DFT results

## a-InGaZnO₄ (cooling rate 270 K/ps), Ga atom (bonded to 4 O at 1.80 to 1.89 Å) (the lower in coupling of 2 such), defect-free, quenched sample 8
LAK on r2SCAN geometries results
remark: such values missed their lab check; a learned potential made the glass
⁷¹Ga quadrupole coupling constant (C_Q): -20.1 MHz